First-principles data

DFT-r2SCAN run on Sn4PtBa (space group Cmcm) finished: density of states at the Fermi level with spin-orbit coupling = 0.45 per eV per atom
DFT-r2SCAN run on ordered Ta1.5Nb0.5Ru (space group Cmmm) finished: density of states at the Fermi level with spin-orbit coupling = 0.36 per eV per atom, cohesive energy with SOC = 7.22 eV/atom
DFT-r2SCAN run on SnIr4Y5 (space group P4/mmm) finished: density of states at the Fermi level with spin-orbit coupling = 0.31 per eV per atom
DFT-r2SCAN run on Pd6NbTe (space group P4/mmm) finished: density of states at the Fermi level with spin-orbit coupling = 0.46 per eV per atom
DFT-r2SCAN run on PtRuMgSc (space group F-43m) finished: density of states at the Fermi level with spin-orbit coupling = 0.48 per eV per atom, cohesive energy with SOC = 4.96 eV/atom
DFT-r2SCAN run on Cu2Bi5O12 (space group C2/m) finished: density of states at the Fermi level with spin-orbit coupling = 0.22 per eV per atom
r2SCAN+rVV10 run on SnSr2GeTe5 (space group Cmc21) finished: density of states at the Fermi level with spin-orbit coupling = 0.11 per eV per atom
DFT-r2SCAN run on Cu2IrLa8 (space group C2/m) finished: density of states at the Fermi level with spin-orbit coupling = 0.80 per eV per atom, cohesive energy with SOC = 4.30 eV/atom
DFT-r2SCAN run on HfNiGa2 (space group Cmcm) finished: density of states at the Fermi level with spin-orbit coupling = 0.46 per eV per atom
r2SCAN+rVV10 run on Y2SiTe (space group R3m) finished: density of states at the Fermi level with spin-orbit coupling = 0.11 per eV per atom
DFT-r2SCAN run on Ga5IrCo4 (space group P4/mmm) finished: density of states at the Fermi level with spin-orbit coupling = 0.28 per eV per atom
DFT-r2SCAN run on Al3Pt2NiZrHf2 (space group Amm2) finished: density of states at the Fermi level with spin-orbit coupling = 0.22 per eV per atom, cohesive energy with SOC = 5.79 eV/atom